Computed values

Compound & System & Theory & Remark & Result \\
\hline
an O vacancy near the interface of amorphous Al2O3 on ZnO(11-20) & 5.3 Å into the amorphous Al2O3 from interface 2, at a site bonded to 3 Al, Fermi level at the VBM of ZnO, against O2 molecules & r2SCAN & one site in one model; a nearby site is lower; a lower state of another sort isn't counted; not converged with the cell's size; a lower structure may be missing; not checked against measurements & formation energy (charge +2) 1.19 eV \\
cyclo[CCCHCHCCHCHCH] adsorbed on Rh(100) & - & r2SCAN+rVV10//rev-vdW-DF2 & the same calculation in rev-vdW-DF2 missed its lab check & formation energy (against CH4(g) and H2(g)) 8.87 eV \\